Within HSE06-D3(BJ)//r2SCAN+rVV10, the reaction N-H* + SiCl4 → N-SiCl3* + HCl (first ligand exchange) on NH2/H-terminated AlN(10-10), with one NH2 per surface Al and one H per surface N (surface cell area 0.93 nm²) (remark: not checked against measurements) is found to have an E_ads of the unreacted molecule (negative = bound) of -1.24 eV, a reaction energy from separated reactants to separated products of -0.42 eV, a reaction energy from separated reactants to adsorbed products, before desorption of -0.89 eV and a desorption energy of the gaseous product of 0.47 eV.